DFT results

Ga-site W near the a-SiO₂/a-InGaZnO₄ interface, at a depth of 6.1 Å in amorphous InGaZnO₄ from interface 1; TASK (remark: one site in one model; shallow levels aren't counted; includes a wider rearrangement of the stack); stable charge with the Fermi level at the VBM of amorphous InGaZnO4: 3 e; stable charge with the Fermi level at the CBM of amorphous InGaZnO4: 2 e